DFT results

amorphous Al2O3 with 7.2×10¹⁴ OH/cm², (diethylamino)trimethylsilane adsorbed, supercell area 1.11 nm², p_gas = 10 Pa by transition-state theory on HSE06-D3(BJ)//r2SCAN+rVV10 (remark: not checked against measurements; one patch of a glass that a learned potential made; the slab has a lower form) → log10 θeq of the intact molecule at 250 °C, neglecting reactions -4.1
clean copper (111) surface, bis(ethylcyclopentadienyl)ruthenium adsorbed on a full inhibitor layer of iodoethane (bound by EtI → C2H5* + I*; 2.7 per nm²), supercell area 1.48 nm², p_gas = 10 Pa by transition-state theory on optB88-vdW//r2SCAN+rVV10 (remark: not checked against measurements; with estimated vibrations) → log10 θeq of the intact molecule at 250 °C, neglecting reactions -6.7
amorphous Si3N4 with 4.3 NH2 and 4.3 NH per 100 Å² of surface, HfCl4 adsorbed on a full inhibitor layer of acetylacetone (enol) (bound by Hacac + NH2* → C5H7O2* + NH3; 3.4 per nm²), less one molecule per cell,, supercell area 1.16 nm², p_gas = 10 Pa by transition-state theory on r2SCAN+rVV10 (remark: not checked against measurements; one patch of a glass that a learned potential made; the slab has a lower form; with estimated vibrations) → log10 θeq of the intact molecule at 250 °C, neglecting reactions -0.2
a-HfO2 (6.7 OH/nm²) after dissociative adsorption of MoOCl4 into MoOCl3* and Cl*, H2 adsorbed, supercell area 1.19 nm², p_gas = 10 Pa by transition-state theory on HSE06-D3(BJ)//r2SCAN+rVV10 (remark: not checked against measurements; one patch of a glass that a learned potential made; the precursor's own reaction is doubtful; the reference surface relaxed to a lower form) → log10 θeq of the intact molecule at 250 °C, neglecting reactions -6.5
bare Mo(110), bis(acetylacetonato)dioxomolybdenum adsorbed on a full inhibitor layer of (dimethylamino)trimethylsilane (bound by SiMe3(NMe2) → SiC5H14N* + ½ H2; 2.0 per nm²), 1.54 nm² cell, gas at 10 Pa by transition-state theory on r2SCAN+rVV10 (remark: not checked against measurements; the inhibitors move aside, over an unknown barrier; with estimated vibrations) → log10 θeq of the intact molecule at 250 °C, neglecting reactions 0.0
bare Ru(0001), dicarbonyl(cyclopentadienyl)(ethyl)ruthenium adsorbed on a full inhibitor layer of acetylacetone (enol) (bound by Hacac → C5H7O2* + ½ H2; 2.5 per nm²), less one molecule per cell,, 1.57 nm² cell, gas at 10 Pa by transition-state theory on optB88-vdW//r2SCAN+rVV10 (remark: not checked against measurements; it binds more strongly between the inhibitors; rates may be too high at low temperature; with estimated vibrations) → log10 θeq of the intact molecule at 250 °C, neglecting reactions -5.3
amorphous SiO2 with 4.1×10¹⁴ OH/cm², octylphosphonic acid adsorbed, supercell area 2.90 nm², p_gas = 10 Pa by transition-state theory on HSE06-D3(BJ)//r2SCAN+rVV10 (remark: not checked against measurements; one patch of a glass that a learned potential made; the slab has a lower form) → log10 θeq of the intact molecule at 250 °C, neglecting reactions -0.1
clean tungsten (110) surface, (cyclopentadienyl)tris(dimethylamido)hafnium adsorbed on a full inhibitor layer of 1,2,4-triazole (bound by triazole → C2H3N3*; 2.7 per nm²), less one molecule per cell,, supercell area 1.48 nm², p_gas = 10 Pa by transition-state theory on rev-vdW-DF2//r2SCAN+rVV10 (remark: not checked against measurements; with estimated vibrations) → log10 θeq of the intact molecule at 250 °C, neglecting reactions 0.0
bare TiN(100), tricarbonyl(1,3-cyclohexadiene)ruthenium adsorbed on a full inhibitor layer of butanal (bound by butanal → C4H7O* + ½ H2; 5.6 per nm²), 1.78 nm² cell, gas at 10 Pa by transition-state theory on rev-vdW-DF2//r2SCAN+rVV10 (remark: not checked against measurements; its electronic state is in doubt; with estimated vibrations) → log10 θeq of the intact molecule at 250 °C, neglecting reactions -9.7
OH/4H-SiC(0001) (one OH on every first-layer Si), MoCl5 adsorbed, supercell area 0.98 nm², p_gas = 10 Pa by transition-state theory on r2SCAN+rVV10 (remark: not checked against measurements; on the hexagonally stacked one of this polytype's two terraces) → log10 θeq of the intact molecule at 250 °C, neglecting reactions -9.0
amorphous InGaZnO4 with 6.9×10¹⁴ OH/cm², HfCl4 adsorbed on a full inhibitor layer of aniline (bound by aniline + OH* → C6H6N* + H2O; 4.3 per nm²), supercell area 1.16 nm², p_gas = 10 Pa by transition-state theory on rev-vdW-DF2//r2SCAN+rVV10 (remark: not checked against measurements; one patch of a glass that a learned potential made; the slab has a lower form; with estimated vibrations) → log10 θeq of the intact molecule at 250 °C, neglecting reactions -9.2